Calculated properties

According to r²SCAN+rVV10, the band of the Ru-F stretch of F bonded to Ru and W (mixed with the skeletal bend at W bonded to five F and three Ru; one mode per cell) at the reacting site after the step WF6 → WF5* + F* on bare ruthenium (0001) substrate (1.0 nm² cell) (remark: not checked against measurements; the product may have lower forms) has an infrared intensity (per cell, field normal to the surface) of 14 km/mol.
At the GGA-PBEsol level, the band of the C-C stretch of CH3 bonded to C (mixed with the symmetric N-C stretch of CH2 bonded to C and N; rock of CH3 bonded to C; the higher in wavenumber of 2 such; 5 modes per cell) at the reacting site after the step O-H* + Hf(NEt2)4 → O-Hf(NEt2)3* + HNEt2 on α-cristobalite SiO2(101) surface with 4.9 single silanol groups per nm² (1.6 nm² cell) (remark: not checked against measurements; the product may have lower forms; rough, from few k-points) shows an infrared intensity (per cell, summed over both in-plane directions) of 170 km/mol.
At the r²SCAN+rVV10 level, the band of the Si-O stretch of O bonded to Hf and Si (mixed with the antisymmetric Hf-O stretch of O bonded to Hf and Si; the lower in wavenumber of 2 such; one mode per cell) at the reacting site after the step O-H* + O-HfCl3* → (O)2HfCl2* + HCl (earlier: HfCl4 binds at O-H and loses Cl as HCl) on Si(100)-(2×1) with 0.5 ML OH and 0.5 ML H (one of each on every dimer, OH all on one side of the row) (1.2 nm² cell) (remark: not checked against measurements; the product may have lower forms) shows an infrared intensity (per cell, field normal to the surface) of 0.5 km/mol.
According to r²SCAN+rVV10, the band of the antisymmetric Zn-O stretch of O bonded to Al and two Zn (one mode per cell) at the reacting site after the step O-AlCl2* + H2O → O-AlCl(OH)* + HCl (earlier: AlCl3 monomer binds at O-H and loses Cl as HCl) on amorphous InGaZnO4 surface model (OH coverage = 6.9 nm⁻²) (1.2 nm² cell) (remark: not checked against measurements; one small patch, and a learned potential made the glass; noisy force constants; the product may have lower forms) has an infrared intensity (per cell, field normal to the surface) of 3.9 km/mol.
According to rev-vdW-DF2, the band of the in-plane vibration of H bonded to three Mo (mixed with the up-and-down vibration of H bonded to three Mo; the higher in wavenumber of 2 such; one mode per cell) at the reacting site before the step C5H5* + H* → CpH (earlier: CpH dissociates at a bond to H) on bare molybdenum (110) substrate (1.1 nm² cell) (remark: not checked against measurements) has an infrared intensity (per cell, field normal to the surface) of 0.2 km/mol.
According to GGA-PBEsol, the band of the rock of CH3 bonded to Si (mixed with the antisymmetric Si-C stretch of CH3 bonded to Si; bend of SH bonded to Ge; the 2nd highest in wavenumber of 3 such; 2 modes per cell) at the reacting site after the step S-H* + SiMe3(NMe2) → S-SiMe3* + HNMe2 on Ge(100)-(2×1), with one SH and one H on each dimer, and every SH on the same side of the row (1.3 nm² cell) (remark: not checked against measurements; the product may have lower forms; rough, from few k-points) has an infrared intensity (per cell, summed over both in-plane directions) of 28 km/mol.
According to GGA-PBEsol, the band of the symmetric C-H stretch of CH3 bonded to N (5 modes per cell) at the reacting site after the step O-H* + Hf(NMe2)4 → O-Hf(NMe2)3* + HNMe2 on AlN(10-10), with one OH on each top Al and one H on each top N (0.9 nm² cell) (remark: not checked against measurements; the product may have lower forms) has an infrared intensity (per cell, field normal to the surface) of 50 km/mol.
At the r²SCAN+rVV10 level, the band of the bend of CH bonded to two C and Ru (mixed with the C-C stretch of CH bonded to two C and Ru; the highest in wavenumber of 6 such; 2 modes per cell) at the reacting site after the step RuCp2 → Ru(C5H5)* + C5H5* on bare copper (111) substrate (0.9 nm² cell) (remark: not checked against measurements; the product may have lower forms) shows an infrared intensity (per cell, field normal to the surface) of 0.0 km/mol.
At the rev-vdW-DF2 level, the band of the Ru-N stretch of NH bonded to Ru and Si (mixed with the skeletal bend at Si bonded to four N; one mode per cell) at the reacting site after the step N-H* + Ru(EtCp)(dmpd) → N-Ru(EtCp)* + Hdmpd (dmpd = 2,4-dimethylpentadienyl) on β-Si3N4(0001) with 6.0 NH2 and 6.0 NH per nm² (1.5 nm² cell) (remark: not checked against measurements; the product may have lower forms; less sure, as it couples to atoms that were held) shows an infrared intensity (per cell, field normal to the surface) of 5.8 km/mol.
At the r²SCAN+rVV10 level, the band of the Si-O stretch of O bonded to Si and three W (mixed with the symmetric W-O stretch of O bonded to Si and three W; one mode per cell) at the reacting site after the step SiMe3(NMe2) → SiMe3* + NMe2* on W(110) with a (2×1) half-layer of O in threefold hollows (1.1 nm² cell) (remark: not checked against measurements; the product may have lower forms) shows an infrared intensity (per cell, field normal to the surface) of 82 km/mol.
At the GGA-PBEsol level, the band of the antisymmetric Ga-O stretch of OH bonded to two Ga (mixed with the Ga-O stretch of OH bonded to Ga; 8 modes per cell) on hydroxylated β-Ga2O3(010), with 5.8 terminal OH and 5.8 bridging OH per nm² (1.4 nm² cell) (remark: not checked against measurements; less sure, as it couples to atoms that were held; rough, from few k-points) shows an infrared intensity (per cell, summed over both in-plane directions) of 1400 km/mol.
According to GGA-PBEsol, the band of the Al-O stretch of O bonded to two Al and Hf (mixed with the Hf-O stretch of O bonded to two Al and Hf; one mode per cell) at the reacting site before the step O-H* + O-Hf(OH)3* → (O)2Hf(OH)2* + H2O (earlier: HfCl4 binds at O-H and loses Cl as HCl, then H2O replaces the grafted group's Cl with OH, releasing HCl (three times)) on hydroxylated α-Al2O3(0001), with 15.3 bridging OH per nm² (1.4 nm² cell) (remark: not checked against measurements; rough, from few k-points) has an infrared intensity (per cell, summed over both in-plane directions) of 220 km/mol.
At the r²SCAN+rVV10 level, the band of the Mo-C stretch of C bonded to Mo and O (the higher in wavenumber of 2 such; one mode per cell) at the reacting site after the step Mo(CO)6 → Mo(CO)5* + CO on hydroxylated monoclinic HfO2(-111) slab carrying 2.3 bridging and 2.3 terminal OH groups per square nanometer (1.3 nm² cell) (remark: not checked against measurements; the product may have lower forms) shows an infrared intensity (per cell, field normal to the surface) of 8.1 km/mol.
At the GGA-PBEsol level, the band of the rock of CH3 bonded to N (the 2nd highest in wavenumber of 3 such; one mode per cell) at the reacting site after the step SiMe3* → SiMe2* + Me* (earlier: SiMe3(NMe2) dissociates at its bond to NMe2) on bare aluminum (111) substrate (1.1 nm² cell) (remark: not checked against measurements; the product may have lower forms) shows an infrared intensity (per cell, field normal to the surface) of 0.2 km/mol.
According to GGA-PBEsol, the band of the symmetric La-O stretch of OH bonded to Hf and two La (mixed with the skeletal bend at Hf bonded to three Cl and three O; one mode per cell) at the reacting site after the step O-H* + HfCl4 → O-HfCl3* + HCl on hydroxylated hexagonal La2O3(0001), with 10.0 OH per nm² (1.2 nm² cell) (remark: not checked against measurements; one of several forms of this termination; the product may have lower forms; less sure, as it couples to atoms that were held; rough, from few k-points) has an infrared intensity (per cell, summed over both in-plane directions) of 71 km/mol.
At the r²SCAN+rVV10 level, the band of the symmetric C-H stretch of CH3 bonded to O (one mode per cell) at the reacting site before the step OMe* + H* → MeOH (earlier: MeOH dissociates at a bond to H) on bare rhodium (111) substrate (1.0 nm² cell) (remark: not checked against measurements) shows an infrared intensity (per cell, field normal to the surface) of 22 km/mol.